Computed values

Q: What does r2SCAN give for Nb<sub>6</sub>Ta<sub>3</sub>CuBa<sub>6</sub>Rb<sub>2</sub>O<sub>30</sub> (P2/m)?
A: The cell volume per atom is 15.4 Å^3/atom.

Q: What does HSE06 give for Sr<sub>2</sub>OF<sub>2</sub> (P-3m1)?
A: The calculated energy gap is 5.87 eV.

Q: What does r2SCAN give for Cu<sub>15</sub>Se<sub>8</sub> (Pmn2<sub>1</sub>)?
A: The cell volume per atom is 16.8 Å^3/atom.

Q: What does r2SCAN give for AuNb<sub>2</sub>C (P6<sub>3</sub>/mmc)?
A: The enthalpy of formation is -0.47 eV atom⁻¹.

Task: estimate the r2SCAN+U result for chromium vanadate (Imma).
Answer: net spin moment 0.00 μ_B/atom

Task: estimate the r2SCAN with independent particles and r2SCANh's gap, at long wavelengths result for PdGe11O24 (C2) (gap: own, wavelength: 589, thickness: 500).
Answer: n(0) (IPA) 2.07 and independent-particle birefringence Δn in the long-wavelength limit 0.060

Q: What does r2SCAN give for a Be<sub>2</sub>CaAs<sub>2</sub>(0001) slab (P-3m1)?
A: The surface energy σ is 0.56 J/m2.

Task: estimate the r2SCAN result for BeZr<sub>2</sub>Ge<sub>3</sub>Se (P4/nmm).
Answer: ρ 6.71 g cm⁻³, energy relative to the most stable decomposition products 42 meV atom⁻¹, energy of cohesion 4.96 eV atom⁻¹ and electronic density of states at the Fermi level N(E<sub>F</sub>) 0.13 per eV per atom

Task: estimate the HSE06 result for Ba3Sc2Te2O12 (P-4m2).
Answer: calculated energy gap 4.55 eV

Q: What does HSEsol give for Cs<sub>20</sub>As<sub>4</sub>TeS<sub>15</sub>F<sub>8</sub> (Cm)?
A: The enthalpy of formation is -1.52 eV atom⁻¹.

Task: estimate the r2SCAN result for yttrium oxytelluride (Pnma).
Answer: cell volume per atom 18.7 Å^3/atom

Task: estimate the r2SCAN+rVV10 result for Ti<sub>4</sub>SnGe<sub>6</sub>TcF<sub>32</sub> (Cm) (remark: the magnetic order is undecided).
Answer: net spin moment 0.11 μ_B/atom

Task: estimate the r2SCAN result for the (001) surface of YbRhGaGe (Pnma).
Answer: r2SCAN molecular adsorption energy of H<sub>2</sub> -0.16 eV

Task: estimate the r2SCAN result for Nb<sub>6</sub>Sc<sub>5</sub>ZnO<sub>24</sub> (P1).
Answer: cell volume per atom 11.7 Å^3/atom

Task: estimate the r2SCAN+rVV10 result for a ZnHg<sub>2</sub>Se<sub>3</sub>(101) slab (Cc).
Answer: surface energy σ 0.38 J/m2

Q: What does r2SCAN+D4 give for Nb<sub>2</sub>Sb<sub>3</sub>S<sub>4</sub> (P2<sub>1</sub>/m)?
A: The cell volume per atom is 23.1 Å^3/atom.